crystal, space group, case, method, result
TiSn3S4Te4, R3m, "-2.4% biaxial strain in the (0001) plane, other dimensions held", PET-OMat-S (machine-learned potential), E(ε) − E(0) 7.003 meV per atom; mean in-plane normal stress in the tension-positive convention -1.748 GPa
Ba2TaRuO6, P4/mmm, -2% uniaxial strain along [100], MACE-MPA-0 (machine-learned potential), E(ε) − E(0) 3.618 meV per atom; uniaxial stress σ (positive in tension) -4.239 GPa
rock-salt RbBr, Fm-3m, "-3% uniaxial strain along [001], other dimensions held", PET-OMAD-S (machine-learned potential), E(ε) − E(0) 4.156 meV per atom; uniaxial stress σ (positive in tension) -1.221 GPa
Zr2CrSi6, C222, -2.4% biaxial strain in the (100) plane, MACE-MPA-0 (machine-learned potential), E(ε) − E(0) 19.35 meV per atom; mean in-plane normal stress in the tension-positive convention -9.141 GPa
Y3ReB7, Cmcm, -1.6% biaxial strain in the (001) plane, PBEsol, E(ε) − E(0) 7.733 meV per atom; mean in-plane normal stress in the tension-positive convention -6.619 GPa
In2Ga3AlN6, Pm, "+1.5% biaxial strain in the (001) plane, other dimensions held", GFN1-xTB (tight binding), E(ε) − E(0) 4.031 meV per atom; mean in-plane normal stress in the tension-positive convention 2.917 GPa
HfSSe, R3m, -1% uniaxial strain along [1-100], PBE, E(ε) − E(0) 0.702 meV per atom; uniaxial stress σ (positive in tension) -0.710 GPa
monoclinic tungstia, P2_1/c, "+1.6% biaxial strain in the (001) plane, other dimensions held", PBEsol, E(ε) − E(0) 3.084 meV per atom; mean in-plane normal stress in the tension-positive convention 3.168 GPa